reaction Ru(acac)* → Ru* + acac* on Ru(0001), acac: acetylacetonate by r2SCAN+rVV10//rev-vdW-DF2 (remark: the same calculation in rev-vdW-DF2 missed its lab check) → transition-state energy relative to the adsorbed reactant 0.49 eV
bond scission of adsorbed CH₃CH₂C(O)CHCHCHCHCH that gives CH₃CH₂C(O)CHCHCCHCH* and H* on molybdenum (110) by optB88-vdW//rev-vdW-DF2 (remark: the same calculation in rev-vdW-DF2 missed its lab check) → transition-state energy relative to the adsorbed reactant 0.43 eV